crystal & space group & system & method & remark & result \\
\hline
zinc-blende Ge$_{0.5}$Si$_{0.5}$ & - & Cu atom occupying a Ge lattice site, ordered structure, -1 charge state & r²SCAN & rough, as its electronic state depends on the k-points & nearest-neighbor Cu–Si distance 2.26 Å; distance from Cu to each of its 2nd to 3rd closest Si neighbors 2.27 Å; Cu–Si distance (4th nearest Si atom) 2.29 Å \\
4H-silicon carbide & P6$_3$mc & Cu atom occupying a C lattice site, 4H polytype, quasi-cubic C site, charge q = 0, spin moment 3 μ$_B$ & HSE & its small supercell probably lowers the symmetry; from a small supercell, whose images affect the defect strongly & radial distance R of the 4 nearest Si atoms from Cu 2.11 Å; longitudinal force constant Φ$_L$(Cu–Si) for the 4 Si atoms nearest to Cu 12.9 eV/Å² \\